C16H14IN3S2 (space group P1) | rVV10 (remark: doubtful: the cell isn't fully relaxed) | volume: 11.2 Å³ per atom
Ga4IrPtSr2 (space group Amm2, orthorhombic), under biaxial strain of -0.75% in the (001) plane | PET-MAD-S 1.6 (machine-learned potential) | volume: 21.5 Å³ per atom
AlCo5Cu (space group I4mm, tetragonal), under biaxial strain of -0.8% in the (001) plane | MACE-MPA-0 (machine-learned potential) | volume: 11.4 Å³ per atom
AgScTe2 (space group I-42d) | HSE06 | volume: 34.3 Å³ per atom